Computed values

* potassium lanthanum hafnium oxide (KLaHf2O6) (Pmm2): SevenNet-l3i5 (machine-learned potential) shear modulus (VRH average) 75.93 GPa, aggregate Young's modulus Y (VRH) 194.2 GPa, Hill-averaged Poisson ratio 0.278, longitudinal sound speed in the polycrystalline material 5.777 km s⁻¹, transverse elastic wave velocity in the polycrystal 3.202 km s⁻¹, Debye temperature derived from elastic moduli 439.1 K